Simulation summary

Compound  Symmetry  Case  Functional  Remark  Result
Mg2Al2S5  P-3m1  Ni_Mg  DFT-HSE06  -  transition level above valence band (+1/0) 0.20 eV; transition level below conduction band (+1/0) 2.74 eV
HgCd2Se2S  Cmc21  interstitial H, in the growth that favours it most  r2SCAN+rVV10 with HSE06 band edges  -  formation energy with Fermi level in mid gap 1.03 eV
SrAg2V4O12  P4/nbm  (111) facet, outermost layer 2 O (out of 3 O), subsurface half a layer of Ag, 2 O, O (out of 3 O) and 4 V, from the bulk band edges  DFT-r2SCAN  -  ionization energy 6.91 eV
B2AsP  P-4m2  B vacancy  r2SCAN with HSE06 band edges  further charges may be stable  unpaired electrons (charge -2) 1
HfNbCoSi2  C2/m  (100) facet, outermost layer Hf, subsurface Si  DFT-r2SCAN  -  moment within spheres of topmost atoms (Co) 1.42 μB
Ba2P7Cl  P2_1/m  (100) facet, outermost layer Cl, subsurface Ba and 2 P, from the bulk band edges  DFT-HSE06  -  electron affinity 3.06 eV
GaN  -  Sn_Ga-Sn_Ga associate  DFT-HSE06  -  binding energy (positive if they attract) (Sn_Ga(+1) + Sn_Ga(+1) → Sn_Ga–Sn_Ga(+2)) -0.50 eV; binding energy (positive if they attract) (Sn_Ga(+1) + Sn_Ga(+1) + e⁻ → Sn_Ga–Sn_Ga(+1)) -0.37 eV
Pb3SnTe4  Pm-3m  (210) surface, ending in Pb2Te2 over PbSnTe2, from the bulk band edges  DFT-HSE06  -  electron affinity 3.64 eV